Simulation summary

Compound & Space group & Method & Result \\
\hline
Pu$_{2}$(SO$_{4}$)$_{3}$ & C2/c, monoclinic & r2SCAN+U & mean Pu Bader volume 19.5 Å3; mean S Bader volume 3.5 Å3; mean O Bader volume 17.7 Å3 \\
Ag$_{5}$ZnGa$_{4}$ & C2/m, monoclinic & r2SCAN & mean Ag Bader volume 18.8 Å3; mean Zn Bader volume 13.7 Å3; mean Ga Bader volume 16.8 Å3 \\
tin monosulfide & P4/nmm, tetragonal & r2SCAN+rVV10 & mean Sn Bader volume 25.2 Å3; mean S Bader volume 25.9 Å3 \\
C$_{5}$H$_{11}$O$_{6}$P & P-1, triclinic & r2SCAN+rVV10 & mean C Bader volume 7.3 Å3; mean H Bader volume 5.8 Å3; mean P Bader volume 2.9 Å3; mean O Bader volume 15.5 Å3 \\
Ba2Pt2In & C2/c & r2SCAN & mean Ba Bader volume 26.7 Å3; mean Pt Bader volume 28.9 Å3; mean In Bader volume 27.0 Å3 \\
alpha-lithium nitride & - & r2SCAN & mean Li Bader volume 3.6 Å3; mean N Bader volume 32.8 Å3 \\
Ca$_{3}$InAl & Cmcm, orthorhombic & r2SCAN & mean Ca Bader volume 18.1 Å3; mean In Bader volume 49.6 Å3; mean Al Bader volume 46.9 Å3 \\
strontium dialuminate & Pmn2$_{1}$, orthorhombic & r2SCAN & mean Sr Bader volume 20.5 Å3; mean Al Bader volume 3.5 Å3; mean O Bader volume 17.9 Å3 \\
CaYIr$_{6}$B$_{4}$ & Pmmm, orthorhombic & r2SCAN & mean Ca Bader volume 12.1 Å3; mean Y Bader volume 13.7 Å3; mean Ir Bader volume 17.8 Å3; mean B Bader volume 6.7 Å3 \\
VRh$_{5}$Ir$_{6}$ & Immm, orthorhombic & r2SCAN & mean V Bader volume 8.5 Å3; mean Rh Bader volume 13.2 Å3; mean Ir Bader volume 15.3 Å3 \\
CaTi$_{4}$O$_{9}$ & P4/n, tetragonal & r2SCAN & mean Ca Bader volume 11.4 Å3; mean Ti Bader volume 7.8 Å3; mean O Bader volume 14.2 Å3 \\
CASN & P2$_{1}$, monoclinic & r2SCAN & mean Ca Bader volume 12.2 Å3; mean Al Bader volume 3.8 Å3; mean Si Bader volume 3.2 Å3; mean N Bader volume 17.0 Å3 \\
Sr5P4 & Cmce & r2SCAN+rVV10 & mean Sr Bader volume 20.1 Å3; mean P Bader volume 36.9 Å3 \\
Ba$_{4}$MgIr$_{3}$O$_{12}$ & R-3m, rhombohedral & r2SCAN & mean Ba Bader volume 22.1 Å3; mean Mg Bader volume 4.6 Å3; mean Ir Bader volume 11.2 Å3; mean O Bader volume 12.6 Å3 \\
BiSnSbO$_{6}$ & P312, trigonal & r2SCAN & mean Bi Bader volume 18.2 Å3; mean Sn Bader volume 10.0 Å3; mean Sb Bader volume 9.0 Å3; mean O Bader volume 14.4 Å3 \\
RbNa$_{5}$Te$_{3}$ & Cmcm, orthorhombic & r2SCAN+rVV10 & mean Rb Bader volume 33.5 Å3; mean Na Bader volume 11.0 Å3; mean Te Bader volume 68.5 Å3 \\
Ce5PrN6 & C2/m & r2SCAN & mean Ce Bader volume 18.1 Å3; mean Pr Bader volume 18.7 Å3; mean N Bader volume 14.9 Å3 \\
Ca$_{2}$Pd$_{6}$InB & C2/m, monoclinic & r2SCAN & mean Ca Bader volume 14.6 Å3; mean Pd Bader volume 21.9 Å3; mean In Bader volume 21.8 Å3; mean B Bader volume 6.0 Å3 \\
Ba5Bi5Sb2 & C2/m & r2SCAN+rVV10 & mean Ba Bader volume 31.1 Å3; mean Bi Bader volume 47.7 Å3; mean Sb Bader volume 40.0 Å3 \\
Sr$_{2}$MgPd$_{4}$P$_{3}$ & P-4m2, tetragonal & r2SCAN & mean Sr Bader volume 17.4 Å3; mean Mg Bader volume 6.3 Å3; mean Pd Bader volume 21.0 Å3; mean P Bader volume 20.1 Å3 \\
La$_{8}$MgGa$_{2}$ & Immm, orthorhombic & r2SCAN & mean La Bader volume 31.7 Å3; mean Mg Bader volume 29.7 Å3; mean Ga Bader volume 32.1 Å3 \\
La$_{3}$YTi$_{4}$O$_{14}$ & R-3m, rhombohedral & r2SCAN & mean La Bader volume 17.4 Å3; mean Y Bader volume 12.6 Å3; mean Ti Bader volume 7.0 Å3; mean O Bader volume 13.2 Å3 \\
Fr$_{3}$IO$_{5}$ & Cmcm, orthorhombic & r2SCAN & mean Fr Bader volume 38.2 Å3; mean I Bader volume 10.9 Å3; mean O Bader volume 17.1 Å3 \\
TaNb14V & P4/mmm & r2SCAN & mean Ta Bader volume 19.2 Å3; mean Nb Bader volume 18.0 Å3; mean V Bader volume 14.4 Å3 \\
TlHgSbCl6 & P-31c & r2SCAN+rVV10 & mean Tl Bader volume 32.6 Å3; mean Hg Bader volume 19.9 Å3; mean Sb Bader volume 18.8 Å3; mean Cl Bader volume 33.0 Å3 \\
La$_{3}$Pd$_{3}$Zn$_{8}$ & Immm, orthorhombic & r2SCAN & mean La Bader volume 22.1 Å3; mean Pd Bader volume 20.7 Å3; mean Zn Bader volume 17.4 Å3 \\
C$_{14}$H$_{14}$BrNO$_{4}$ & P2$_{1}$, monoclinic & r2SCAN+rVV10 & mean C Bader volume 9.0 Å3; mean H Bader volume 6.3 Å3; mean O Bader volume 15.7 Å3; mean N Bader volume 6.6 Å3; mean Br Bader volume 39.5 Å3 \\
C$_{5}$H$_{22}$B$_{11}$NSn & P-1, triclinic & r2SCAN+rVV10 & mean N Bader volume 12.0 Å3; mean H Bader volume 8.5 Å3; mean Sn Bader volume 22.5 Å3; mean B Bader volume 6.9 Å3; mean C Bader volume 10.2 Å3 \\
SbS24Cl3 & R3m & r2SCAN+rVV10 & mean Sb Bader volume 23.6 Å3; mean S Bader volume 25.2 Å3; mean Cl Bader volume 33.2 Å3 \\
YNi$_{4}$Au$_{3}$O$_{12}$ & Im-3, cubic & r2SCAN+U & mean Y Bader volume 11.7 Å3; mean Ni Bader volume 7.5 Å3; mean Au Bader volume 14.7 Å3; mean O Bader volume 9.9 Å3 \\
C12H16CoN2O6 & C2/c & r2SCAN+rVV10 & mean N Bader volume 13.0 Å3; mean H Bader volume 4.9 Å3; mean Co Bader volume 9.1 Å3; mean C Bader volume 10.1 Å3; mean O Bader volume 16.1 Å3 \\
BaAl2Ge2O8 & C2/c & r2SCAN & mean Ba Bader volume 26.0 Å3; mean Al Bader volume 3.6 Å3; mean Ge Bader volume 8.0 Å3; mean O Bader volume 18.6 Å3 \\